Simulation summary

Calculations on Al3InB2P2As4 (C2) with MACE-MPA-0+D3(BJ) (machine-learned potential) yield a Voigt–Reuss–Hill shear modulus of 35.06 GPa, a Hill-averaged Young's modulus of 92.42 GPa, a highest Γ-point phonon frequency of the simulation cell of 420.6 cm⁻¹ and a mixing energy relative to In₂BPAs₂ and Al₂BPAs₂ in the I-4m2 structure of 11.37 meV per atom.